First-principles data

DFT-PBE predicts that trigonal Co2Ir (space group No. 164) (under uniaxial strain of -2.4% in the [0001] direction) (remark: not the ground state) has a net magnetic moment μ of 1.1 Bohr magnetons per atom.

DFT-PBEsol gives orthorhombic FeGe2 (space group No. 69) (+2% (110) biaxial strain) a net magnetic moment μ of 0.0 Bohr magnetons per atom.

revPBE gives orthorhombic Ni6PtFe (space group No. 25) a net magnetic moment μ of 0.9 Bohr magnetons per atom.

DFT (r2SCAN) predicts that MnTi2SnO6 (space group R3) (+2% biaxial strain in the (0001) plane) has a net magnetic moment μ of 0.5 Bohr magnetons per atom.

PBE+U gives orthorhombic TiMn2O5 (space group No. 63) a net magnetic moment μ of 1.0 Bohr magnetons per atom.

DFT-PBE predicts that orthorhombic CoFeB (space group No. 46) (-1% (001) biaxial strain) has a net magnetic moment μ of 1.0 Bohr magnetons per atom.

DFT-PBE predicts that rhombohedral Ni3LuSi7 (space group No. 167) has a net magnetic moment μ of 0.0 Bohr magnetons per atom.

DFT (r2SCAN) predicts that a sheet of AlFeP2S6 has a net magnetic moment μ of 0.3 Bohr magnetons per atom.

HSEsol predicts that cubic Li2CuSb (space group No. 225) (at the lattice parameters of NaLi2Sb) has a net magnetic moment μ of 0.0 Bohr magnetons per atom.

DFT-PBE predicts that trigonal Co7GeSi (space group No. 156) (under 3 GPa) has a net magnetic moment μ of 1.0 Bohr magnetons per atom.

DFT (r2SCAN) predicts that orthorhombic NiCoCsF6 (space group No. 74) has a net magnetic moment μ of 0.2 Bohr magnetons per atom.

DFT (LDA) predicts that TaTi3O8 (space group C222) has a net magnetic moment μ of 0.0 Bohr magnetons per atom.

DFT-PBE predicts that tetragonal Ni4Zr2Sc2Si7 (space group No. 139) has a net magnetic moment μ of 0.0 Bohr magnetons per atom.

DFT-PBE predicts that normal spinel Ga2CoO4 (under uniaxial strain of -1% in the [110] direction) has a net magnetic moment μ of 0.0 Bohr magnetons per atom.

revPBE predicts that orthorhombic FeCo (space group No. 65) (-3% (001) biaxial strain) has a net magnetic moment μ of 2.2 Bohr magnetons per atom. Measurements on unstrained FeCo (ordered CsCl type, Pm-3m) find a saturation moment per atom of 2.5 μB (298 K, atomically ordered, approximate value).

DFT (LDA) gives cubic perovskite MnLaO3 (under 9 GPa) a net magnetic moment μ of 0.6 Bohr magnetons per atom.

DFT-PBEsol predicts that rhombohedral Cr2Ti2HfN5 (space group No. 160) has a net magnetic moment μ of 0.4 Bohr magnetons per atom.

PBE+U predicts that orthorhombic MnKCsF6 (space group No. 63) has a net magnetic moment μ of 0.3 Bohr magnetons per atom.

DFT-PBEsol predicts that Ni has a net magnetic moment μ of 0.6 Bohr magnetons per atom. Experiment gives it a saturation moment per atom of 0.6 μB (fcc).

DFT-PBEsol gives cubic Cu3Ni (space group No. 221) (at the lattice parameters of PtCu3) a net magnetic moment μ of 0.0 Bohr magnetons per atom.

DFT (r2SCAN) gives Cs4CrPtF12 (space group R-3m) a net magnetic moment μ of 0.1 Bohr magnetons per atom.

DFT-PBE gives tetragonal Mn2Mg2N (space group No. 123) a net magnetic moment μ of 0.0 Bohr magnetons per atom.

DFT (r2SCAN) predicts that tetragonal V5CaBa4O15 (space group No. 83) has a net magnetic moment μ of 0.2 Bohr magnetons per atom.

DFT-PBEsol predicts that Eu2HgBi (space group Fm-3m) has a net magnetic moment μ of 3.7 Bohr magnetons per atom.

LDA+U predicts that hexagonal Gd2O3 has a net magnetic moment μ of 2.8 Bohr magnetons per atom.

DFT-PBEsol predicts that hexagonal MnSe (space group No. 194) (remark: not the ground state) has a net magnetic moment μ of 1.9 Bohr magnetons per atom.

PBE+U predicts that orthorhombic MnSeO4 (space group No. 63) ((001)-layered antiferromagnetic order) has a net magnetic moment μ of 0.0 Bohr magnetons per atom.

DFT-PBE predicts that orthorhombic Mn2MgSe3 (space group No. 63) (under biaxial strain of +3% in the (001) plane, other dimensions fixed) has a net magnetic moment μ of 0.0 Bohr magnetons per atom.

PBE+U predicts that tetragonal GaRuBi2O6 (space group No. 123) (under 8 GPa) has a net magnetic moment μ of 0.1 Bohr magnetons per atom.

DFT-PBEsol gives tetragonal PtFe2Co (space group No. 123) (remark: not the ground state) a net magnetic moment μ of 0.0 Bohr magnetons per atom.

DFT-PBEsol predicts that rhombohedral AgNiMn2Sb2 (space group No. 160) (at the lattice parameters of Mn2NiCuSb2) has a net magnetic moment μ of 1.4 Bohr magnetons per atom.

DFT (r2SCAN) gives tetragonal Nb2FeNaO6 (space group No. 123) a net magnetic moment μ of 0.3 Bohr magnetons per atom.